When Hg2Cd5Zn2Te3Se6 [P1] (temperature: 300, carriers: electrons, doping: 19) is calculated with AMSET in r2SCAN with spin-orbit coupling, the μn at 300 K from AMSET is 671 cm² V⁻¹ s⁻¹, the AMSET-predicted Seebeck coefficient α at 300 K for 10¹⁹ cm⁻³ electron doping is -61 uV/K and the (S²σ)_max (n-type, T = 300 K, AMSET) is 5.2 μW/(cm K²).